DFT results

crystal & space group & case & theory & lowest q = 0 optical phonon frequency ν_opt (minus sign if imaginary) [cm⁻¹] \\
\hline
CrLuY2O & P4/mmm & external pressure of 15 GPa & DFT-HSE06 & 109.6 \\
FeGe2 & I4/mcm & - & DFT-r2SCAN & 130.6 \\